Relaxed structures from a DFT study of SiH2I adsorbed on Co/Si-terminated CoSi(100) precovered with 0.6 iPr-dad per nm²

They can include metastable forms and reference structures, such as a clean host or a free molecule. Learned potentials proposed many of the starting structures, and made any amorphous part.

A slab (C8Co64H18IN2Si65), relaxed in rev-vdW-DF2 with the first 64 atoms held:
158
Lattice="12.4992 0 0 0 12.4992 0 0 0 25" pbc="T T F"
Co 0 2.219 6
Co 6.25 2.219 6
Co 3.125 5.344 6
Co 9.374 5.344 6
Co 0 8.469 6
Co 6.25 8.469 6
Co 3.125 11.594 6
Co 9.374 11.594 6
Si 0.983 0 6.055
Si 7.232 0 6.055
Si 4.107 3.125 6.055
Si 10.357 3.125 6.055
Si 0.983 6.25 6.055
Si 7.232 6.25 6.055
Si 4.107 9.374 6.055
Si 10.357 9.374 6.055
Si 4.687 0.58 6.874
Si 10.937 0.58 6.874
Co 2.468 1.562 6.929
Co 8.718 1.562 6.929
Si 1.562 3.704 6.874
Si 7.812 3.704 6.874
Co 5.593 4.687 6.929
Co 11.842 4.687 6.929
Si 4.687 6.829 6.874
Si 10.937 6.829 6.874
Co 2.468 7.812 6.929
Co 8.718 7.812 6.929
Si 1.562 9.954 6.874
Si 7.812 9.954 6.874
Co 5.593 10.937 6.929
Co 11.842 10.937 6.929
Co 4.687 2.468 8.21
Co 10.937 2.468 8.21
Co 1.562 5.593 8.21
Co 7.812 5.593 8.21
Co 4.687 8.718 8.21
Co 10.937 8.718 8.21
Co 1.562 11.842 8.21
Co 7.812 11.842 8.21
Si 0.58 1.562 8.264
Si 6.829 1.562 8.264
Si 3.704 4.687 8.264
Si 9.954 4.687 8.264
Si 0.58 7.812 8.264
Si 6.829 7.812 8.264
Si 3.704 10.937 8.264
Si 9.954 10.937 8.264
Co 5.344 0 9.139
Co 11.594 0 9.139
Si 3.125 0.983 9.084
Si 9.374 0.983 9.084
Co 2.219 3.125 9.139
Co 8.469 3.125 9.139
Si 0 4.107 9.084
Si 6.25 4.107 9.084
Co 5.344 6.25 9.139
Co 11.594 6.25 9.139
Si 3.125 7.232 9.084
Si 9.374 7.232 9.084
Co 2.219 9.374 9.139
Co 8.469 9.374 9.139
Si 0 10.357 9.084
Si 6.25 10.357 9.084
Co 0.017 2.236 10.435
Co 6.256 2.204 10.43
Co 3.126 5.34 10.449
Co 9.383 5.328 10.417
Co -0.001 8.457 10.412
Co 6.263 8.478 10.414
Co 3.134 11.583 10.431
Co 9.386 11.596 10.422
Si 7.238 0.001 10.492
Si 4.11 3.12 10.491
Si 10.371 3.125 10.498
Si 0.985 6.237 10.514
Si 7.234 6.248 10.484
Si 4.106 9.373 10.491
Si 10.349 9.388 10.476
Si 0.978 12.496 10.485
Si 4.711 0.565 11.3
Si 10.946 0.574 11.307
Co 8.751 1.538 11.308
Co 2.467 1.563 11.307
Si 1.598 3.709 11.322
Si 7.812 3.684 11.295
Co 5.613 4.643 11.306
Si 4.727 6.828 11.274
Si 10.92 6.828 11.288
Co 8.721 7.794 11.291
Si 1.562 9.923 11.313
Si 7.814 9.952 11.301
Co 5.597 10.928 11.34
Co 11.849 10.917 11.304
Co 11.886 4.678 11.384
Co 2.497 7.771 11.371
Co 11.005 2.492 12.633
Co 7.864 5.619 12.594
Co 4.736 8.733 12.608
Co 10.935 8.758 12.584
Co 1.563 11.812 12.605
Co 7.858 11.864 12.611
Co 4.773 2.463 12.662
Si 9.952 4.676 12.742
Si 0.516 7.846 12.664
Si 3.738 4.736 12.781
Co 1.577 5.612 12.764
Si 3.688 10.824 12.817
Si 0.618 1.521 12.869
Si 6.886 1.509 12.85
Si 6.873 7.81 12.852
Si 9.98 10.937 12.858
Si 3.143 0.802 13.326
Co 8.467 3.074 13.403
Co 5.388 6.195 13.378
Co 8.455 9.343 13.409
Co 11.573 12.457 13.423
Si 9.466 0.955 13.482
Co 2.317 3.005 13.525
Si 0.124 3.953 13.533
Si 6.377 4.064 13.48
Co 11.554 6.239 13.469
Si 3.355 7.182 13.515
Si 9.436 7.223 13.458
Co 2.078 9.267 13.533
Si 0.016 10.325 13.499
Si 6.345 10.316 13.482
Co 5.279 12.408 13.494
Si 4.138 2.882 14.802
C 1.527 6.206 14.77
N 2.263 7.475 14.917
N 11.964 4.947 14.975
H 2.323 3.084 15.082
C 0.102 6.176 15.172
H 2.087 5.398 15.27
H 10.278 3.804 15.378
H 4.237 9.255 15.844
H 2.604 9.986 15.781
H 4.54 3.834 15.887
I 5.015 0.64 16.025
C 11.008 4.385 15.974
H 12.239 6.801 15.996
H 9.801 6.195 16.112
H 12.256 2.622 16.273
C 2.623 7.87 16.311
C 3.244 9.26 16.32
H 4.489 6.76 16.41
C 10.252 5.438 16.771
C 11.778 3.414 16.868
H 1.667 7.911 16.868
C 3.551 6.854 16.983
H 3.097 5.855 17.062
H 9.437 4.945 17.321
H 0.063 3.945 17.434
H 3.357 9.62 17.354
H 10.896 5.942 17.508
H 11.092 2.94 17.585
H 3.799 7.191 18

A slab (C8Co64H18IN2Si65), relaxed in rev-vdW-DF2 with the first 64 atoms held:
158
Lattice="12.4992 0 0 0 12.4992 0 0 0 25" pbc="T T F"
Co 0 2.219 6
Co 6.25 2.219 6
Co 3.125 5.344 6
Co 9.374 5.344 6
Co 0 8.469 6
Co 6.25 8.469 6
Co 3.125 11.594 6
Co 9.374 11.594 6
Si 0.983 0 6.055
Si 7.232 0 6.055
Si 4.107 3.125 6.055
Si 10.357 3.125 6.055
Si 0.983 6.25 6.055
Si 7.232 6.25 6.055
Si 4.107 9.374 6.055
Si 10.357 9.374 6.055
Si 4.687 0.58 6.874
Si 10.937 0.58 6.874
Co 2.468 1.562 6.929
Co 8.718 1.562 6.929
Si 1.562 3.704 6.874
Si 7.812 3.704 6.874
Co 5.593 4.687 6.929
Co 11.842 4.687 6.929
Si 4.687 6.829 6.874
Si 10.937 6.829 6.874
Co 2.468 7.812 6.929
Co 8.718 7.812 6.929
Si 1.562 9.954 6.874
Si 7.812 9.954 6.874
Co 5.593 10.937 6.929
Co 11.842 10.937 6.929
Co 4.687 2.468 8.21
Co 10.937 2.468 8.21
Co 1.562 5.593 8.21
Co 7.812 5.593 8.21
Co 4.687 8.718 8.21
Co 10.937 8.718 8.21
Co 1.562 11.842 8.21
Co 7.812 11.842 8.21
Si 0.58 1.562 8.264
Si 6.829 1.562 8.264
Si 3.704 4.687 8.264
Si 9.954 4.687 8.264
Si 0.58 7.812 8.264
Si 6.829 7.812 8.264
Si 3.704 10.937 8.264
Si 9.954 10.937 8.264
Co 5.344 0 9.139
Co 11.594 0 9.139
Si 3.125 0.983 9.084
Si 9.374 0.983 9.084
Co 2.219 3.125 9.139
Co 8.469 3.125 9.139
Si 0 4.107 9.084
Si 6.25 4.107 9.084
Co 5.344 6.25 9.139
Co 11.594 6.25 9.139
Si 3.125 7.232 9.084
Si 9.374 7.232 9.084
Co 2.219 9.374 9.139
Co 8.469 9.374 9.139
Si 0 10.357 9.084
Si 6.25 10.357 9.084
Co 0.004 2.217 10.415
Co 6.259 2.2 10.425
Co 9.38 5.333 10.422
Co 3.15 5.358 10.436
Co 0.012 8.472 10.421
Co 6.25 8.462 10.443
Co 3.114 11.582 10.428
Co 9.387 11.592 10.415
Si 0.98 0.002 10.493
Si 4.108 3.124 10.485
Si 10.351 3.132 10.48
Si 7.227 6.238 10.497
Si 0.998 6.253 10.487
Si 4.113 9.353 10.516
Si 10.359 9.386 10.487
Si 7.234 12.488 10.489
Si 4.711 0.554 11.303
Si 10.93 0.58 11.307
Co 2.48 1.543 11.327
Co 8.728 1.534 11.307
Si 1.59 3.707 11.313
Si 7.807 3.681 11.302
Co 5.605 4.647 11.304
Co 11.857 4.672 11.295
Si 4.715 6.825 11.313
Si 10.932 6.81 11.287
Co 8.735 7.773 11.297
Si 7.848 9.939 11.278
Si 1.554 9.97 11.306
Co 11.857 10.952 11.339
Co 2.499 7.814 11.384
Co 5.635 10.882 11.364
Co 4.728 2.473 12.598
Co 10.948 2.504 12.599
Co 1.603 5.612 12.614
Co 7.855 5.589 12.609
Co 10.961 8.723 12.588
Co 7.873 11.864 12.613
Si 0.551 1.625 12.696
Si 0.575 7.777 12.734
Si 3.685 10.94 12.663
Co 1.617 11.902 12.729
Si 6.83 1.508 12.828
Co 4.715 8.739 12.769
Si 3.731 4.622 12.921
Si 9.974 4.666 12.856
Si 6.894 7.789 12.853
Si 9.997 10.947 12.867
Co 8.439 3.056 13.419
Si 0.058 4.097 13.443
Co 5.362 6.178 13.388
Co 11.576 6.201 13.406
Co 8.521 9.312 13.371
Si 0.006 10.239 13.439
Si 3.245 0.94 13.467
Si 9.452 0.955 13.466
Co 2.174 3.026 13.477
Si 6.33 4.045 13.468
Si 3.231 7.061 13.508
Si 9.463 7.171 13.465
Co 2.157 9.378 13.501
Si 6.487 10.292 13.514
Co 5.276 12.398 13.475
Co 11.623 12.477 13.528
C 4.674 9.266 14.78
N 5.42 10.518 14.942
Si 0.898 12.263 14.851
N 2.58 8.048 14.965
H 11.715 0.199 15.093
C 3.248 9.25 15.188
H 5.219 8.438 15.281
H 0.962 6.822 15.382
H 5.636 0.517 15.851
I 1.846 2.154 15.946
H 7.312 12.388 15.855
C 1.657 7.448 15.973
H 2.911 9.858 16.038
H 0.302 9.149 16.095
H 1.175 11.496 16.104
H 3.018 5.772 16.284
H 7.734 9.917 16.348
C 5.798 10.899 16.331
C 6.334 12.324 16.357
C 0.84 8.46 16.762
C 2.484 6.532 16.875
C 6.805 9.92 16.942
H 4.86 10.867 16.921
H 6.42 8.89 16.98
H 6.456 0.168 17.395
H 3.224 7.113 17.449
H 0.093 7.918 17.36
H 1.461 9.047 17.456
H 1.825 6.011 17.586
H 7.053 10.225 17.97

A slab (C8Co64H18IN2Si65), relaxed in rev-vdW-DF2 with the first 64 atoms held:
158
Lattice="12.4992 0 0 0 12.4992 0 0 0 25" pbc="T T F"
Co 0 2.219 6
Co 6.25 2.219 6
Co 3.125 5.344 6
Co 9.374 5.344 6
Co 0 8.469 6
Co 6.25 8.469 6
Co 3.125 11.594 6
Co 9.374 11.594 6
Si 0.983 0 6.055
Si 7.232 0 6.055
Si 4.107 3.125 6.055
Si 10.357 3.125 6.055
Si 0.983 6.25 6.055
Si 7.232 6.25 6.055
Si 4.107 9.374 6.055
Si 10.357 9.374 6.055
Si 4.687 0.58 6.874
Si 10.937 0.58 6.874
Co 2.468 1.562 6.929
Co 8.718 1.562 6.929
Si 1.562 3.704 6.874
Si 7.812 3.704 6.874
Co 5.593 4.687 6.929
Co 11.842 4.687 6.929
Si 4.687 6.829 6.874
Si 10.937 6.829 6.874
Co 2.468 7.812 6.929
Co 8.718 7.812 6.929
Si 1.562 9.954 6.874
Si 7.812 9.954 6.874
Co 5.593 10.937 6.929
Co 11.842 10.937 6.929
Co 4.687 2.468 8.21
Co 10.937 2.468 8.21
Co 1.562 5.593 8.21
Co 7.812 5.593 8.21
Co 4.687 8.718 8.21
Co 10.937 8.718 8.21
Co 1.562 11.842 8.21
Co 7.812 11.842 8.21
Si 0.58 1.562 8.264
Si 6.829 1.562 8.264
Si 3.704 4.687 8.264
Si 9.954 4.687 8.264
Si 0.58 7.812 8.264
Si 6.829 7.812 8.264
Si 3.704 10.937 8.264
Si 9.954 10.937 8.264
Co 5.344 0 9.139
Co 11.594 0 9.139
Si 3.125 0.983 9.084
Si 9.374 0.983 9.084
Co 2.219 3.125 9.139
Co 8.469 3.125 9.139
Si 0 4.107 9.084
Si 6.25 4.107 9.084
Co 5.344 6.25 9.139
Co 11.594 6.25 9.139
Si 3.125 7.232 9.084
Si 9.374 7.232 9.084
Co 2.219 9.374 9.139
Co 8.469 9.374 9.139
Si 0 10.357 9.084
Si 6.25 10.357 9.084
Co 0.007 2.209 10.435
Co 6.255 2.231 10.428
Co 3.146 5.34 10.421
Co 9.389 5.334 10.421
Co 0.011 8.477 10.425
Co 6.267 8.453 10.417
Co 3.139 11.586 10.425
Co 9.387 11.598 10.429
Si 7.225 0.003 10.491
Si 4.112 3.126 10.503
Si 10.361 3.125 10.494
Si 0.992 6.241 10.48
Si 7.236 6.248 10.479
Si 4.106 9.374 10.474
Si 10.358 9.385 10.493
Si 0.99 12.493 10.493
Si 4.695 0.569 11.306
Si 10.962 0.576 11.307
Co 2.497 1.532 11.309
Co 8.711 1.567 11.313
Si 1.574 3.687 11.302
Si 7.821 3.693 11.313
Co 11.867 4.659 11.318
Si 4.71 6.812 11.296
Si 10.941 6.832 11.285
Co 2.477 7.789 11.338
Co 8.738 7.781 11.303
Si 1.581 9.941 11.324
Si 7.811 9.933 11.292
Co 5.599 10.909 11.301
Co 11.851 10.936 11.349
Co 5.592 4.7 11.361
Co 4.744 2.483 12.638
Co 1.631 5.612 12.595
Co 7.841 5.596 12.589
Co 4.687 8.697 12.557
Co 10.967 8.742 12.617
Co 1.608 11.845 12.616
Co 7.823 11.826 12.604
Co 11.02 2.483 12.668
Si 0.576 7.816 12.734
Si 0.635 1.512 12.841
Si 9.96 4.745 12.766
Si 6.826 7.777 12.794
Si 3.722 10.892 12.841
Si 9.97 10.874 12.846
Si 6.857 1.537 12.885
Si 3.747 4.656 12.85
Si 9.394 0.832 13.341
Co 2.215 3.066 13.411
Co 11.584 6.216 13.394
Co 8.423 9.296 13.41
Co 5.319 12.43 13.407
Si 3.214 0.933 13.476
Co 8.55 3.034 13.536
Si 0.123 4.081 13.475
Si 6.341 4.051 13.479
Si 3.206 7.111 13.485
Si 9.463 7.197 13.473
Co 2.197 9.313 13.537
Si 0.086 10.33 13.511
Si 6.299 10.274 13.453
Co 11.545 12.439 13.507
Co 5.347 6.201 13.626
Si 10.371 2.93 14.81
H 8.59 3.172 15.095
N 2.649 7.848 15.055
H 0.742 6.999 15.151
H 7.383 5.806 15.419
N 5.597 6.869 15.378
C 3.684 8.4 15.831
H 10.795 3.9 15.872
H 2.361 5.304 15.949
C 1.512 7.308 15.887
I 11.294 0.708 16.028
C 4.966 7.9 15.983
C 6.729 6.28 16.165
H 0.672 9.284 16.246
H 7.863 8.146 16.277
H 5.615 4.442 16.517
H 3.399 9.224 16.49
C 1.97 6.064 16.643
C 0.897 8.361 16.801
H 5.526 8.418 16.769
C 7.59 7.295 16.922
C 6.186 5.19 17.089
H 1.118 5.625 17.184
H 8.521 6.793 17.227
H 12.452 7.971 17.208
H 2.756 6.313 17.372
H 7.015 4.676 17.6
H 1.551 8.606 17.651
H 7.111 7.677 17.836
H 5.521 5.623 17.853

A slab (C8Co64H18IN2Si65), relaxed in rev-vdW-DF2 with the first 64 atoms held:
158
Lattice="12.4992 0 0 0 12.4992 0 0 0 25" pbc="T T F"
Co 0 2.219 6
Co 6.25 2.219 6
Co 3.125 5.344 6
Co 9.374 5.344 6
Co 0 8.469 6
Co 6.25 8.469 6
Co 3.125 11.594 6
Co 9.374 11.594 6
Si 0.983 0 6.055
Si 7.232 0 6.055
Si 4.107 3.125 6.055
Si 10.357 3.125 6.055
Si 0.983 6.25 6.055
Si 7.232 6.25 6.055
Si 4.107 9.374 6.055
Si 10.357 9.374 6.055
Si 4.687 0.58 6.874
Si 10.937 0.58 6.874
Co 2.468 1.562 6.929
Co 8.718 1.562 6.929
Si 1.562 3.704 6.874
Si 7.812 3.704 6.874
Co 5.593 4.687 6.929
Co 11.842 4.687 6.929
Si 4.687 6.829 6.874
Si 10.937 6.829 6.874
Co 2.468 7.812 6.929
Co 8.718 7.812 6.929
Si 1.562 9.954 6.874
Si 7.812 9.954 6.874
Co 5.593 10.937 6.929
Co 11.842 10.937 6.929
Co 4.687 2.468 8.21
Co 10.937 2.468 8.21
Co 1.562 5.593 8.21
Co 7.812 5.593 8.21
Co 4.687 8.718 8.21
Co 10.937 8.718 8.21
Co 1.562 11.842 8.21
Co 7.812 11.842 8.21
Si 0.58 1.562 8.264
Si 6.829 1.562 8.264
Si 3.704 4.687 8.264
Si 9.954 4.687 8.264
Si 0.58 7.812 8.264
Si 6.829 7.812 8.264
Si 3.704 10.937 8.264
Si 9.954 10.937 8.264
Co 5.344 0 9.139
Co 11.594 0 9.139
Si 3.125 0.983 9.084
Si 9.374 0.983 9.084
Co 2.219 3.125 9.139
Co 8.469 3.125 9.139
Si 0 4.107 9.084
Si 6.25 4.107 9.084
Co 5.344 6.25 9.139
Co 11.594 6.25 9.139
Si 3.125 7.232 9.084
Si 9.374 7.232 9.084
Co 2.219 9.374 9.139
Co 8.469 9.374 9.139
Si 0 10.357 9.084
Si 6.25 10.357 9.084
Co 0.005 2.223 10.42
Co 6.247 2.206 10.442
Co 3.133 5.336 10.406
Co 9.386 5.347 10.411
Co 6.26 8.449 10.435
Co 12.494 8.466 10.433
Co 3.147 11.61 10.437
Co 9.381 11.58 10.43
Si 0.994 0.006 10.487
Si 4.111 3.101 10.516
Si 10.36 3.137 10.496
Si 7.23 6.245 10.486
Si 0.986 6.258 10.46
Si 4.112 9.376 10.484
Si 10.352 9.378 10.502
Si 7.228 12.485 10.5
Si 4.713 0.572 11.319
Si 10.933 0.574 11.291
Co 8.741 1.519 11.299
Si 1.548 3.706 11.287
Si 7.841 3.678 11.272
Co 11.827 4.719 11.339
Si 4.707 6.8 11.312
Si 10.925 6.852 11.302
Co 2.504 7.807 11.299
Co 8.748 7.793 11.318
Si 7.808 9.934 11.307
Si 1.582 9.952 11.319
Co 5.605 10.893 11.309
Co 11.848 10.915 11.306
Co 2.5 1.559 11.382
Co 5.621 4.632 11.363
Co 10.984 2.506 12.616
Co 1.574 5.623 12.568
Co 7.842 5.587 12.587
Co 4.707 8.71 12.613
Co 7.855 11.838 12.617
Co 1.611 11.866 12.606
Si 0.579 1.56 12.743
Si 3.654 4.71 12.664
Si 0.641 7.764 12.688
Co 11.011 8.74 12.748
Si 6.889 1.53 12.848
Co 4.715 2.489 12.767
Si 6.808 7.754 12.83
Si 9.993 4.684 12.866
Si 3.725 10.868 12.916
Si 9.976 10.934 12.869
Co 8.516 3.054 13.372
Co 8.432 9.305 13.423
Si 0.072 10.39 13.44
Co 5.355 12.424 13.398
Co 11.585 12.476 13.403
Si 3.227 0.819 13.525
Si 9.479 0.934 13.468
Co 2.177 3.122 13.472
Si 6.477 4.024 13.505
Si 0.069 4.108 13.484
Co 5.248 6.136 13.497
Co 11.598 6.237 13.532
Si 9.328 7.141 13.454
Si 3.192 7.164 13.477
Co 2.181 9.242 13.501
Si 6.324 10.292 13.471
C 4.666 3.043 14.776
N 5.423 4.29 14.933
Si 11.327 8.001 14.88
N 2.576 1.829 14.971
H 11.822 6.343 15.1
C 3.236 3.042 15.171
H 5.2 2.216 15.285
H 0.926 0.648 15.412
H 7.362 6.114 15.842
H 5.704 6.785 15.843
I 1.308 8.94 15.944
C 1.636 1.272 15.988
H 2.893 3.669 16.003
H 0.366 3.043 16.072
H 10.542 8.205 16.137
H 7.728 3.637 16.342
C 5.813 4.663 16.323
C 6.385 6.074 16.347
H 2.958 12.074 16.344
C 0.847 2.325 16.753
C 2.441 0.361 16.915
C 6.798 3.663 16.935
H 4.876 4.655 16.912
H 6.391 2.642 16.976
H 0.054 1.823 17.326
H 6.519 6.413 17.385
H 3.193 0.943 17.472
H 1.477 2.877 17.467
H 1.772 12.372 17.638
H 7.051 3.965 17.962
